With ωB97M-V/C-PCM//B3LYP-D4, we obtain for the aqueous cleavage of the Si-Sb bond of Si(OH)3-SbH2 (a cluster model of antimony-doped silicon) by water (3 further explicit waters, in pure water, associative path) (remark: this method missed its lab check) a Gibbs free energy barrier at 25 °C (largest rise from the reactants or any preceding minimum) of 58.6 kJ mol⁻¹ and a log10 of the Eyring rate constant per bond (s⁻¹) in pure water at 25 °C of 2.5.
With PBE0-D3(BJ)/SMD//B3LYP-D4, we obtain for Al-As bond breaking by HF(aq) in AlAs modeled as an AlCl2(H2O)-AsH2 cluster (3 additional explicit water molecules, 1 M etchant, direct pathway without adduct formation) (remark: this method missed its lab check; the metal has fewer neighbors than in many solids, so may react far more easily than its film; the metal may hold too few waters; ωB97M-V's barriers on metals are below measured ones) a Gibbs free energy barrier at 25 °C (largest rise from the reactants or any preceding minimum) of 58.8 kJ mol⁻¹ and a log10 of the reaction rate per bond in 1/s from the Eyring equation at 25 °C with 1 M etchant of 2.5.
With ωB97M-V/SMD//B3LYP-D4, we obtain for the aqueous cleavage of the Ga-O bond of Ga(OH)2(H2O)-OZn(OH)(H2O)2 (a cluster model of an oxide of In, Ga, Zn or Sn, such as IGZO or ITO) by OH⁻ (3 further explicit waters, etchant at 1 mol/L, hydrolysis) (remark: this method missed its lab check; the metal has fewer neighbors than in many solids, so may react far more easily than its film; the metal may hold too few waters; ωB97M-V's barriers on metals are below measured ones; forms with a further bridge, which can be much lower, were left out) a Gibbs free energy barrier at 25 °C (largest rise from the reactants or any preceding minimum) of 27.1 kJ mol⁻¹ and a log10 of the reaction rate per bond in 1/s from the Eyring equation at 25 °C with 1 M etchant of 8.1.
With ωB97M-V/C-PCM//B3LYP-D4, we obtain for aqueous Si-N bond scission in Si(NHSiH3)(OH)2-NHSiH3 (a cluster representing silicon nitride) by HF in the presence of H3O⁺ (3 more waters included explicitly, 1 mol dm⁻³ etchant with its components already associated, proceeds associatively) (remark: this method missed its lab check; rough, as its top isn't a saddle; ωB97M-V's Si-N barriers are far below those from measured etch rates) a Gibbs free energy barrier at 25 °C (largest rise from the reactants or any preceding minimum) of 34.7 kJ mol⁻¹ and a per-bond log10 TST rate (rate in s⁻¹) for 1 M preassociated etchant at T = 25 °C of 6.7.
Calculations on Sc-O bond breaking by HF(aq) in Sc2O3 modeled as a ScF2(H2O)-OSc(OH)2(H2O) cluster (3 additional explicit waters, etchant concentration 1 mol/L, via initial coordination of the entering group to the metal) with r2SCAN-D4/SMD//B3LYP-D4 (remark: this method missed its lab check; the metal has fewer neighbors than in many solids, so may react far more easily than its film; the metal may hold too few waters; ωB97M-V's barriers on metals are below measured ones; forms with a further bridge, which can be much lower, were left out) yield a Gibbs free energy barrier at 25 °C (largest rise from the reactants or any preceding minimum) of 37.8 kJ mol⁻¹ and a log10 of the reaction rate per bond in 1/s from the Eyring equation at 25 °C with 1 M etchant of 6.2.
With ωB97M-V/SMD//B3LYP-D4, we obtain for the Si-Si bond oxidation of SiF3-SiF3 (silicon cluster model) by H2O2 in aqueous solution (3 extra explicit H2O, [etchant] = 1 M, multistep oxidation, not the lowest path found) (remark: this method missed its lab check) a Gibbs free energy barrier at 25 °C (largest rise from the reactants or any preceding minimum) of 19.6 kJ mol⁻¹.
Calculations on the aqueous oxidation of the Si-Sn bond of SiH2(OH)-SnH3 (a cluster model of SiGeSn) by H2O2 (3 further explicit waters, etchant at 1 mol/L, multistep oxidation) with LC-ωPBE-D3(BJ)/SMD//B3LYP-D4 (remark: this method missed its lab check) yield a Gibbs free energy barrier at 25 °C (largest rise from the reactants or any preceding minimum) of 91.0 kJ mol⁻¹ and a log10 of the reaction rate per bond in 1/s from the Eyring equation at 25 °C with 1 M etchant of -3.1.
Calculations on rupture of the silicon–carbon bond of the low-k organosilicate model compound Si(OH)F2-CH3 by the NH2O⁻ anion in an aqueous medium (associative pathway, 3 additional explicit waters, etchant concentration 1 mol/L) with r2SCAN-D4/SMD//B3LYP-D4 (remark: this method missed its lab check) yield a Gibbs free energy barrier at 25 °C (largest rise from the reactants or any preceding minimum, including off-path minima) of 108.4 kJ mol⁻¹ and a log10 of the reaction rate per bond in 1/s from the Eyring equation at 25 °C with 1 M etchant of -6.2.